Relaxed structures from a DFT study of CH2CO adsorbed on Si-terminated MnP-type RhSi(011) (axes b < a < c) precovered with 15.2 Si per nm²

They can include metastable forms and reference structures, such as a clean host or a free molecule. Learned potentials proposed many of the starting structures, and made any amorphous part.

A slab (C2H2ORh48Si72), relaxed in rev-vdW-DF2 with the first 48 atoms held:
125
Lattice="13.2151 0 0 -5.5688 11.9845 0 0 0 25" pbc="T T F"
Si 12.645 1.027 6
Si 5.431 1.414 6
Si 7.949 4.023 6
Si 0.735 4.41 6
Si 3.253 7.019 6
Si 9.255 7.406 6
Si -1.443 10.016 6
Si 4.559 10.403 6
Rh 10.353 0.718 6.726
Rh 1.421 2.201 6.726
Rh 5.657 3.714 6.726
Rh 9.94 5.197 6.726
Rh 0.961 6.71 6.726
Rh 5.244 8.194 6.726
Rh -3.735 9.707 6.726
Rh 0.548 11.19 6.726
Rh 3.475 0.243 6.992
Rh 7.711 1.756 6.992
Rh -1.221 3.239 6.992
Rh 3.015 4.752 6.992
Rh 7.298 6.235 6.992
Rh -1.681 7.748 6.992
Rh 2.602 9.231 6.992
Rh 6.838 10.744 6.992
Si 3.701 2.543 7.718
Si 9.702 2.93 7.718
Si -0.995 5.539 7.718
Si 5.006 5.926 7.718
Si 7.524 8.535 7.718
Si 0.31 8.922 7.718
Si 2.828 11.531 7.718
Si -4.386 11.918 7.718
Si 0.161 2.173 8.795
Si 6.162 2.559 8.795
Si 8.68 5.169 8.795
Si 1.466 5.556 8.795
Si 3.984 8.165 8.795
Si -3.23 8.552 8.795
Si -0.712 11.161 8.795
Si 5.289 11.548 8.795
Rh 6.848 0.35 9.521
Rh 11.084 1.863 9.521
Rh 2.152 3.346 9.521
Rh 6.388 4.859 9.521
Rh -2.544 6.343 9.521
Rh 1.692 7.856 9.521
Rh 5.975 9.339 9.521
Rh -3.004 10.852 9.521
Rh 4.228 1.401 9.841
Rh 8.44 2.919 9.811
Rh -0.474 4.397 9.776
Rh 3.755 5.91 9.77
Rh 8.046 7.397 9.79
Rh -0.952 8.91 9.793
Rh 3.37 10.416 9.763
Rh 7.586 11.921 9.786
Si 1.045 10.101 10.438
Si 9.085 0.736 10.494
Si 1.946 1.067 10.523
Si 4.433 3.708 10.498
Si 10.46 4.071 10.478
Si -0.284 6.696 10.521
Si 5.748 7.064 10.501
Si 8.248 9.719 10.454
Si 5.66 0.396 11.638
Si 11.653 0.752 11.579
Si 0.944 3.379 11.576
Si 6.928 3.72 11.633
Si 9.421 6.338 11.594
Si 2.214 6.72 11.551
Si 4.78 9.338 11.608
Si -2.449 9.787 11.646
Rh 2.454 9.035 12.098
Rh -1.349 3.096 12.322
Rh 2.942 4.582 12.314
Rh 7.098 6.049 12.337
Rh 6.788 10.516 12.299
Rh -1.761 7.528 12.365
Rh 8.796 8.506 12.432
Rh 3.312 0.078 12.549
Rh 9.186 4.051 12.535
Rh -0.163 10.06 12.528
Rh 4.113 11.501 12.455
Rh 0.665 1.108 12.592
Rh 7.639 1.549 12.562
Rh 4.943 2.572 12.612
Rh 0.292 5.569 12.603
Rh 4.475 7.118 12.592
Si -2.095 5.335 13.24
Si 10.027 1.784 13.293
Si 2.646 2.375 13.336
Si 5.226 4.881 13.333
Si 0.598 7.875 13.342
Si 6.534 8.258 13.318
Si -4.255 10.813 13.311
Si 1.884 11.126 13.328
Si 2.855 8.204 14.285
Si -0.789 1.913 14.44
Si 6.245 1.352 14.531
Si 1.783 4.521 14.487
Si -0.83 11.416 14.499
Si -0.543 4.209 14.722
Si 3.501 6.041 14.815
Si 7.087 6.119 14.772
Si -2.091 7.63 14.806
Si 6.632 10.38 14.757
Si 2.578 0.38 14.948
Si 8.978 4.768 14.883
Si 9.084 8.697 14.902
Si 4.573 11.419 14.905
Si 8.389 2.492 14.961
Si 4.75 2.972 15.181
Si -0.363 9.167 15.214
Si 2.643 10.24 15.407
Si 10.464 1.54 15.845
Si 2.506 2.602 15.873
Si -2.203 5.492 15.881
Si 6.945 8.226 15.888
Si -4.491 10.789 15.903
Si 5.321 5.093 15.988
C 0.652 9.291 16.829
O 1.782 10.101 16.855
H -0.639 8.038 17.938
C 0.261 8.652 17.941
H 0.827 8.74 18.872

A slab (C2H2ORh48Si72), relaxed in rev-vdW-DF2 with the first 48 atoms held:
125
Lattice="13.2151 0 0 -5.5688 11.9845 0 0 0 25" pbc="T T F"
Si 12.645 1.027 6
Si 5.431 1.414 6
Si 7.949 4.023 6
Si 0.735 4.41 6
Si 3.253 7.019 6
Si 9.255 7.406 6
Si -1.443 10.016 6
Si 4.559 10.403 6
Rh 10.353 0.718 6.726
Rh 1.421 2.201 6.726
Rh 5.657 3.714 6.726
Rh 9.94 5.197 6.726
Rh 0.961 6.71 6.726
Rh 5.244 8.194 6.726
Rh -3.735 9.707 6.726
Rh 0.548 11.19 6.726
Rh 3.475 0.243 6.992
Rh 7.711 1.756 6.992
Rh -1.221 3.239 6.992
Rh 3.015 4.752 6.992
Rh 7.298 6.235 6.992
Rh -1.681 7.748 6.992
Rh 2.602 9.231 6.992
Rh 6.838 10.744 6.992
Si 3.701 2.543 7.718
Si 9.702 2.93 7.718
Si -0.995 5.539 7.718
Si 5.006 5.926 7.718
Si 7.524 8.535 7.718
Si 0.31 8.922 7.718
Si 2.828 11.531 7.718
Si -4.386 11.918 7.718
Si 0.161 2.173 8.795
Si 6.162 2.559 8.795
Si 8.68 5.169 8.795
Si 1.466 5.556 8.795
Si 3.984 8.165 8.795
Si -3.23 8.552 8.795
Si -0.712 11.161 8.795
Si 5.289 11.548 8.795
Rh 6.848 0.35 9.521
Rh 11.084 1.863 9.521
Rh 2.152 3.346 9.521
Rh 6.388 4.859 9.521
Rh -2.544 6.343 9.521
Rh 1.692 7.856 9.521
Rh 5.975 9.339 9.521
Rh -3.004 10.852 9.521
Rh 4.228 1.402 9.837
Rh 8.439 2.92 9.809
Rh -0.473 4.399 9.778
Rh 3.754 5.91 9.773
Rh 8.047 7.398 9.792
Rh -0.955 8.907 9.79
Rh 3.372 10.414 9.765
Rh 7.587 11.92 9.785
Si 1.052 10.102 10.412
Si 9.08 0.739 10.492
Si 1.95 1.064 10.525
Si 4.434 3.707 10.501
Si 10.46 4.073 10.479
Si -0.292 6.697 10.531
Si 5.75 7.062 10.502
Si 8.248 9.719 10.456
Si 5.66 0.395 11.636
Si 11.656 0.75 11.577
Si 0.945 3.377 11.578
Si 6.926 3.714 11.636
Si 9.428 6.341 11.601
Si 2.207 6.712 11.555
Si 4.777 9.331 11.608
Si -2.453 9.78 11.649
Rh 2.443 9.027 12.092
Rh -1.35 3.095 12.322
Rh 2.942 4.577 12.319
Rh 7.096 6.045 12.336
Rh 6.784 10.511 12.299
Rh -1.756 7.537 12.403
Rh 8.792 8.503 12.434
Rh 4.113 11.495 12.443
Rh 9.183 4.046 12.531
Rh -0.167 10.071 12.471
Rh 3.309 0.072 12.558
Rh 0.661 1.104 12.585
Rh 7.64 1.54 12.565
Rh 4.943 2.566 12.614
Rh 0.291 5.566 12.607
Rh 4.47 7.119 12.593
Si -2.101 5.332 13.246
Si 10.025 1.78 13.287
Si 2.646 2.361 13.341
Si 5.224 4.879 13.338
Si 0.574 7.898 13.346
Si 6.532 8.253 13.319
Si -4.257 10.815 13.315
Si 1.887 11.096 13.342
Si 2.848 8.221 14.287
Si -0.788 1.901 14.437
Si 6.239 1.335 14.528
Si 1.787 4.512 14.49
Si -0.78 11.351 14.498
Si -0.543 4.196 14.714
Si 3.496 6.048 14.816
Si 7.088 6.112 14.772
Si -2.071 7.622 14.845
Si 6.631 10.371 14.759
Si 8.976 4.756 14.881
Si 9.099 8.693 14.897
Si 4.566 11.411 14.889
Si 2.626 0.35 14.958
Si 8.383 2.479 14.958
Si 4.747 2.962 15.181
Si -0.305 9.122 15.293
Si 2.649 10.228 15.459
Si 10.461 1.527 15.836
Si 2.506 2.581 15.875
Si -2.205 5.469 15.882
Si 6.96 8.22 15.891
Si -4.486 10.785 15.899
Si 5.319 5.088 15.985
O 0.483 9.192 16.794
C 1.601 9.986 17.018
C 1.855 10.476 18.238
H 2.753 11.07 18.409
H 1.187 10.289 19.081

A slab (C2H2ORh48Si72), relaxed in rev-vdW-DF2 with the first 48 atoms held:
125
Lattice="13.2151 0 0 -5.5688 11.9845 0 0 0 25" pbc="T T F"
Si 12.645 1.027 6
Si 5.431 1.414 6
Si 7.949 4.023 6
Si 0.735 4.41 6
Si 3.253 7.019 6
Si 9.255 7.406 6
Si -1.443 10.016 6
Si 4.559 10.403 6
Rh 10.353 0.718 6.726
Rh 1.421 2.201 6.726
Rh 5.657 3.714 6.726
Rh 9.94 5.197 6.726
Rh 0.961 6.71 6.726
Rh 5.244 8.194 6.726
Rh -3.735 9.707 6.726
Rh 0.548 11.19 6.726
Rh 3.475 0.243 6.992
Rh 7.711 1.756 6.992
Rh -1.221 3.239 6.992
Rh 3.015 4.752 6.992
Rh 7.298 6.235 6.992
Rh -1.681 7.748 6.992
Rh 2.602 9.231 6.992
Rh 6.838 10.744 6.992
Si 3.701 2.543 7.718
Si 9.702 2.93 7.718
Si -0.995 5.539 7.718
Si 5.006 5.926 7.718
Si 7.524 8.535 7.718
Si 0.31 8.922 7.718
Si 2.828 11.531 7.718
Si -4.386 11.918 7.718
Si 0.161 2.173 8.795
Si 6.162 2.559 8.795
Si 8.68 5.169 8.795
Si 1.466 5.556 8.795
Si 3.984 8.165 8.795
Si -3.23 8.552 8.795
Si -0.712 11.161 8.795
Si 5.289 11.548 8.795
Rh 6.848 0.35 9.521
Rh 11.084 1.863 9.521
Rh 2.152 3.346 9.521
Rh 6.388 4.859 9.521
Rh -2.544 6.343 9.521
Rh 1.692 7.856 9.521
Rh 5.975 9.339 9.521
Rh -3.004 10.852 9.521
Rh 4.228 1.401 9.841
Rh 8.44 2.921 9.812
Rh -0.473 4.399 9.777
Rh 3.756 5.911 9.771
Rh 8.046 7.397 9.79
Rh -0.949 8.912 9.796
Rh 3.369 10.417 9.764
Rh 7.588 11.921 9.784
Si 1.041 10.103 10.446
Si 9.082 0.741 10.486
Si 1.947 1.067 10.524
Si 4.433 3.708 10.5
Si 10.461 4.072 10.478
Si -0.284 6.697 10.523
Si 5.749 7.062 10.504
Si 8.25 9.719 10.453
Si 2.216 6.72 11.549
Si 5.662 0.395 11.641
Si 11.663 0.757 11.576
Si 0.947 3.381 11.577
Si 6.928 3.72 11.635
Si 9.421 6.337 11.592
Si 4.783 9.335 11.606
Si -2.446 9.789 11.646
Rh 2.455 9.038 12.097
Rh -1.345 3.097 12.323
Rh 2.945 4.586 12.319
Rh 7.099 6.051 12.34
Rh 6.791 10.517 12.294
Rh -1.769 7.521 12.356
Rh 8.799 8.508 12.431
Rh 4.119 11.501 12.435
Rh 3.315 0.083 12.548
Rh 9.186 4.051 12.533
Rh 0.668 1.11 12.598
Rh 7.641 1.543 12.567
Rh 4.946 2.574 12.616
Rh 0.293 5.573 12.607
Rh 4.475 7.127 12.6
Rh -0.162 10.059 12.551
Si -2.095 5.332 13.244
Si 10.028 1.784 13.286
Si 2.648 2.382 13.339
Si 5.227 4.885 13.337
Si 0.604 7.869 13.345
Si 6.538 8.26 13.319
Si -4.251 10.812 13.309
Si 1.902 11.111 13.354
Si 2.858 8.218 14.289
Si -0.786 1.921 14.442
Si 6.248 1.361 14.533
Si 1.783 4.527 14.495
Si -0.833 11.431 14.505
Si -0.541 4.216 14.733
Si 3.501 6.05 14.819
Si 7.089 6.118 14.775
Si -2.121 7.608 14.797
Si 6.645 10.384 14.751
Si 2.571 0.388 14.945
Si 8.983 4.767 14.884
Si 9.067 8.69 14.906
Si 4.592 11.432 14.868
Si 8.393 2.493 14.957
Si 4.749 2.976 15.188
Si -0.419 9.167 15.18
Si 2.688 10.244 15.443
Si 10.466 1.538 15.842
Si 2.505 2.606 15.877
Si -2.204 5.49 15.896
Si 6.926 8.228 15.887
Si -4.486 10.788 15.905
Si 5.321 5.099 15.991
C 0.722 9.002 16.795
C 1.687 10.116 17.087
H 1.155 11.075 17.203
O 0.687 7.95 17.407
H 2.302 9.9 17.973

A slab (Rh48Si72), relaxed in rev-vdW-DF2 with the first 48 atoms held:
120
Lattice="13.2151 0 0 -5.5688 11.9845 0 0 0 25" pbc="T T F"
Si 12.645 1.027 6
Si 5.431 1.414 6
Si 7.949 4.023 6
Si 0.735 4.41 6
Si 3.253 7.019 6
Si 9.255 7.406 6
Si -1.443 10.016 6
Si 4.559 10.403 6
Rh 10.353 0.718 6.726
Rh 1.421 2.201 6.726
Rh 5.657 3.714 6.726
Rh 9.94 5.197 6.726
Rh 0.961 6.71 6.726
Rh 5.244 8.194 6.726
Rh -3.735 9.707 6.726
Rh 0.548 11.19 6.726
Rh 3.475 0.243 6.992
Rh 7.711 1.756 6.992
Rh -1.221 3.239 6.992
Rh 3.015 4.752 6.992
Rh 7.298 6.235 6.992
Rh -1.681 7.748 6.992
Rh 2.602 9.231 6.992
Rh 6.838 10.744 6.992
Si 3.701 2.543 7.718
Si 9.702 2.93 7.718
Si -0.995 5.539 7.718
Si 5.006 5.926 7.718
Si 7.524 8.535 7.718
Si 0.31 8.922 7.718
Si 2.828 11.531 7.718
Si -4.386 11.918 7.718
Si 0.161 2.173 8.795
Si 6.162 2.559 8.795
Si 8.68 5.169 8.795
Si 1.466 5.556 8.795
Si 3.984 8.165 8.795
Si -3.23 8.552 8.795
Si -0.712 11.161 8.795
Si 5.289 11.548 8.795
Rh 6.848 0.35 9.521
Rh 11.084 1.863 9.521
Rh 2.152 3.346 9.521
Rh 6.388 4.859 9.521
Rh -2.544 6.343 9.521
Rh 1.692 7.856 9.521
Rh 5.975 9.339 9.521
Rh -3.004 10.852 9.521
Rh 4.226 1.407 9.837
Rh 8.442 2.916 9.813
Rh -0.474 4.399 9.776
Rh 3.762 5.918 9.776
Rh 8.054 7.405 9.798
Rh -0.945 8.916 9.808
Rh 3.363 10.408 9.782
Rh 7.584 11.919 9.792
Si 1.049 10.099 10.438
Si 9.093 0.725 10.51
Si 1.948 1.068 10.521
Si 4.433 3.711 10.497
Si 10.459 4.077 10.477
Si -0.288 6.695 10.527
Si 5.762 7.071 10.486
Si 8.247 9.722 10.468
Si 2.215 6.722 11.545
Si 5.647 0.409 11.62
Si 11.651 0.757 11.579
Si 0.948 3.383 11.576
Si 6.932 3.74 11.631
Si 9.442 6.357 11.602
Si 4.788 9.356 11.599
Si -2.454 9.796 11.648
Rh 2.45 9.031 12.159
Rh -1.351 3.102 12.323
Rh 2.945 4.581 12.315
Rh 7.106 6.064 12.341
Rh 6.784 10.527 12.334
Rh -1.752 7.543 12.396
Rh 3.31 0.102 12.547
Rh 7.649 1.569 12.545
Rh 9.192 4.068 12.537
Rh 8.806 8.521 12.454
Rh -0.18 10.058 12.543
Rh 4.112 11.524 12.513
Rh 0.659 1.116 12.586
Rh 4.95 2.578 12.614
Rh 0.297 5.575 12.613
Rh 4.479 7.123 12.572
Si 1.837 11.202 13.24
Si 10.034 1.817 13.307
Si 2.648 2.371 13.339
Si 5.228 4.893 13.34
Si -2.09 5.349 13.255
Si 0.615 7.873 13.309
Si 6.535 8.27 13.326
Si -4.241 10.835 13.328
Si 3.089 8.232 14.284
Si -0.759 1.946 14.444
Si 6.264 1.385 14.528
Si 1.795 4.528 14.482
Si -0.75 11.396 14.509
Si -0.527 4.237 14.739
Si 7.096 6.14 14.772
Si -2.09 7.65 14.826
Si 6.694 10.4 14.79
Si 8.987 4.79 14.883
Si 3.507 6.045 14.86
Si 9.082 8.693 14.929
Si 4.674 11.486 14.949
Si 2.669 0.353 14.961
Si 8.399 2.516 14.972
Si 4.754 2.984 15.185
Si -0.239 9.118 15.171
Si 2.712 10.315 15.29
Si 10.499 1.612 15.865
Si 2.516 2.588 15.874
Si -2.201 5.509 15.886
Si 6.927 8.238 15.907
Si -4.431 10.798 15.923
Si 5.346 5.099 16.002
